Simulation summary

In experiments on Er (P63/mmc), the ordered moment is 9 μB (hcp, for Er, neutron diffraction). Calculations on hcp Er with HSE06+D3 (remark: 4f moments left out) yield a spin magnetic moment of Er of 0.36 μB.